Computed values

When Sn2Ge3S2Te3 (space group Cm) (+1% uniaxial strain along [100], other dimensions held) is calculated with HSE, the min. optical phonon freq. at Γ (imag. as negative) is 35.47 1/cm.

When CuGeBi (space group P3m1) is calculated with GGA-PBEsol, the heat of formation is 0.16 eV per atom.